Simulation summary

| compound | case | method | remark | log10 of the rate constant of crossing the barrier in s⁻¹ (from the adsorbed state, 25 °C) | log10 of the rate constant of crossing the barrier in s⁻¹ (from the adsorbed state, 250 °C) | log10 of the rate constant of crossing the barrier in s⁻¹ (from the adsorbed state, 600 °C) |
|---|---|---|---|---|---|---|
| α-cristobalite SiO2(101) with 4.9 single silanols per nm² | etch step (*O)3SiBr + HCl(g) → (*O)2SiBrCl + *OH (HCl breaking the Si-O back bond), 1.63 nm² cell | transition-state theory on HSE06-D3(BJ)//r²SCAN+rVV10 | r2SCAN+rVV10 missed its lab check on barriers | -20.4 | -6.5 | 0.9 |